crystal	space group	functional	remark	result
NaCeF4	I41/amd, no. 141	r2SCAN+U shifted to the HSE06 gap	-	n_∞ 1.46; electronic dielectric constant 2.14; index of refraction at 589 nm 1.47; optical anisotropy Δn in the long-wavelength limit 0.014; birefringence Δn at 589 nm 0.015; Abbe value 97
IrMoSe4	P1, no. 1	r2SCAN+rVV10 shifted to the HSE06 gap	-	n_∞ 3.64; electronic dielectric constant 13.4; index of refraction at 589 nm 4.52; optical anisotropy Δn in the long-wavelength limit 0.747; birefringence Δn at 589 nm 1.455; E_onset (direct absorption, α = 1/μm) 1.36 eV
Rb2CeScSe4	P2/m, no. 10	r2SCAN+rVV10 shifted to the HSE06 gap	-	n_∞ 2.14; electronic dielectric constant 4.58; index of refraction at 589 nm 2.22; optical anisotropy Δn in the long-wavelength limit 0.116; birefringence Δn at 589 nm 0.146; E_onset (direct absorption, α = 1/μm) 2.70 eV
Na(NO3)2(O2)	P-1, no. 2	r2SCAN+rVV10 shifted to the HSE06 gap	-	n_∞ 2.58
Lu3U2O10	C2/m	r2SCAN+U shifted to the HSE06 gap	-	n_∞ 2.52; index of refraction at 589 nm 2.17
BiAsN	C2/m, no. 12	r2SCAN+rVV10 shifted to the HSE06 gap	The value of refractive_index_at_long_wavelengths lies beyond what a crystal can have, so it's doubtful; The value of electronic_permittivity lies beyond what a crystal can have, so it's doubtful	n_∞ 9.08; index of refraction at 589 nm 1.04
PtAuSbO6	C2/c, no. 15	r2SCAN shifted to the HSE06 gap	-	n_∞ 2.74; electronic dielectric constant 7.54; index of refraction at 589 nm 3.40; optical anisotropy Δn in the long-wavelength limit 0.431; birefringence Δn at 589 nm 1.053; E_onset (direct absorption, α = 1/μm) 1.43 eV
TlFeVS3	P21/m, no. 11	r2SCAN shifted to the HSE06 gap	-	n_∞ 3.12; electronic dielectric constant 9.75; index of refraction at 589 nm 3.59; optical anisotropy Δn in the long-wavelength limit 0.465; birefringence Δn at 589 nm 0.902; E_onset (direct absorption, α = 1/μm) 1.37 eV
Sr3Cr2NbO9	P-3m1, no. 164	r2SCAN+U shifted to the HSE06 gap	-	n_∞ 2.60; electronic dielectric constant 6.94; index of refraction at 589 nm 1.53; optical anisotropy Δn in the long-wavelength limit 1.001; birefringence Δn at 589 nm 2.306; E_onset (direct absorption, α = 1/μm) 1.34 eV
MnAuBr4	P-1, no. 2	r2SCAN+U+rVV10 shifted to the HSE06 gap	-	n_∞ 2.69; electronic dielectric constant 7.49; index of refraction at 589 nm 2.37; optical anisotropy Δn in the long-wavelength limit 1.197; birefringence Δn at 589 nm 0.449; E_onset (direct absorption, α = 1/μm) 1.09 eV
NaCo2F6	C2/m, no. 12	r2SCAN+U shifted to the HSE06 gap	-	n_∞ 2.46
Rb6Cl5	C2/m, no. 12	r2SCAN+rVV10 shifted to the HSE06 gap	-	n_∞ 1.85; electronic dielectric constant 3.41; index of refraction at 589 nm 1.38; optical anisotropy Δn in the long-wavelength limit 0.050; birefringence Δn at 589 nm 0.404; E_onset (direct absorption, α = 1/μm) 0.95 eV